Simulation summary

DFT-r2SCAN predicts that C4 Ti3 W1 [#139] has a formation energy from the elements of -0.79 eV per atom.